DFT results

SCAN gives a freestanding sheet of ZnCl2 a formation energy per atom of -1.29 eV/atom. GGA-PBEsol gives Ga3AlSbPAs2 in Pm a computed bandgap energy of 0.39 eV.